| formula | symmetry | system | method | remark | result |
|---|---|---|---|---|---|
| Al | Fm-3m, cubic | uniaxial tension along [100] superimposed on a constant hydrostatic tensile stress of 2 GPa, other stress components relaxed, stress and strain relative to the hydrostatic state | r2SCAN meta-GGA | - | true stress σ at a tensile strain of 1% 0.89 GPa; true stress σ at a tensile strain of 2.5% 2.18 GPa; true stress σ at a tensile strain of 5% 4.16 GPa; true stress σ at a tensile strain of 7.5% 5.94 GPa; true stress σ at a tensile strain of 10% 7.54 GPa; true stress σ at a tensile strain of 12.5% 8.89 GPa |
| Ta | Im-3m, cubic | uniaxial tension along [111] superimposed on a constant hydrostatic pressure of 4 GPa, other stress components relaxed, stress and strain relative to the hydrostatic state | DFT (PBEsol) | past the first instability in r2SCAN | true stress σ at a tensile strain of 22.5% 26.5 GPa; true stress σ at a tensile strain of 25% 28.5 GPa; true stress σ at a tensile strain of 27.5% 30.2 GPa; true stress σ at a tensile strain of 30% 31.5 GPa; true stress σ at a tensile strain of 32.5% 32.3 GPa; true stress σ at a tensile strain of 35% 32.5 GPa |
| Si | Fd-3m, cubic | ordered substitutional alloy with O occupying 1/16 of the Si sites, [111] tensile test of neutral orthorhombic Imm2 Si$_{15}$O, all but the axial stress relaxed | DFT (PBEsol) | the cell distorts with no load, and only one orientation of that was followed | true stress σ at a tensile strain of 1% 1.36 GPa; true stress σ at a tensile strain of 2.5% 3.31 GPa; true stress σ at a tensile strain of 5% 6.45 GPa; true stress σ at a tensile strain of 7.5% 9.33 GPa; true stress σ at a tensile strain of 10% 11.9 GPa; true stress σ at a tensile strain of 12.5% 14.0 GPa |
| AlRu | Pm-3m, cubic | one-dimensional strain normal to (100), laterally clamped | DFT (PBEsol) | the structure may change to another form before the highest stress; past the first instability in r2SCAN | true stress σ at a tensile strain of 45% 38.8 GPa; true stress σ at a tensile strain of 48% 39.4 GPa; true stress σ at a tensile strain of 51% 39.8 GPa; true stress σ at a tensile strain of 54% 39.9 GPa; true stress σ at a tensile strain of 57% 39.8 GPa; true stress σ at a tensile strain of 60% 39.5 GPa |
| GaN | P63mc | wurtzite structure, under a constant hydrostatic pressure of 8 GPa, in tension along [2-1-10], other stresses relaxed, stress and strain counted from the hydrostatic state | DFT (PBEsol) | - | true stress σ at a tensile strain of 1% 2.87 GPa; true stress σ at a tensile strain of 2.5% 7.01 GPa; true stress σ at a tensile strain of 5% 13.4 GPa; true stress σ at a tensile strain of 7.5% 19.2 GPa; true stress σ at a tensile strain of 10% 24.2 GPa; true stress σ at a tensile strain of 12.5% 28.4 GPa |
| ZnO | P63mc | wurtzite structure, in tension along [10-10], other stresses relaxed | DFT (PBEsol) | - | true stress σ at a tensile strain of 1% 1.17 GPa; true stress σ at a tensile strain of 2.5% 2.99 GPa; true stress σ at a tensile strain of 5% 6.16 GPa; true stress σ at a tensile strain of 7.5% 9.52 GPa; true stress σ at a tensile strain of 10% 12.9 GPa; true stress σ at a tensile strain of 12.5% 16.1 GPa |
| GaAs | F-43m, cubic | one-dimensional strain normal to (100), laterally clamped | r2SCAN meta-GGA | - | true stress σ at a tensile strain of 18% 15.9 GPa; true stress σ at a tensile strain of 21% 17.4 GPa; true stress σ at a tensile strain of 24% 18.6 GPa; true stress σ at a tensile strain of 27% 19.5 GPa; true stress σ at a tensile strain of 30% 20.0 GPa; true stress σ at a tensile strain of 33% 20.2 GPa |
| Ti | P6$_3$/mmc, hexagonal | stretched along [0001], otherwise unconstrained | r2SCAN meta-GGA | in r2SCAN the structure is unstable, or nearly so, even before it's strained; sensitive to the electronic smearing | true stress σ at a tensile strain of 15% 17.0 GPa; true stress σ at a tensile strain of 17.5% 17.6 GPa; true stress σ at a tensile strain of 20% 18.4 GPa; true stress σ at a tensile strain of 22.5% 19.4 GPa; true stress σ at a tensile strain of 25% 20.6 GPa; true stress σ at a tensile strain of 27.5% 21.8 GPa |